DFT results

| compound | symmetry | system | method | remark | result |
|---|---|---|---|---|---|
| Ni13In9 | C2/m, no. 12 | structure optimized with r2SCAN, axes chosen so that a > c > b | r2SCAN + Boltzmann transport with a constant relaxation time | this method missed its lab check on Hall coefficients for a constant mean free path | directional mean of the ordinary Hall coefficient for ωcτ ≪ 1 at 295 K (RH < 0 for electrons) -0.662 ×10⁻¹⁰ m³/C |
| LaPtIn | P-62m, no. 189 | at the r2SCAN equilibrium geometry | HSE06 + Boltzmann transport with a constant relaxation time | the same calculation in r2SCAN missed its lab check on Hall coefficients for a constant mean free path | ordinary Hall coefficient R0 at 295 K in a weak field parallel to a (negative for electron-like carriers) 2.08 ×10⁻¹⁰ m³/C; ordinary part of the weak-field Hall coefficient at 295 K for H//c (RH < 0 if electron-like) 11.2 ×10⁻¹⁰ m³/C; directional mean of the ordinary Hall coefficient for ωcτ ≪ 1 at 295 K (RH < 0 for electrons) 5.12 ×10⁻¹⁰ m³/C |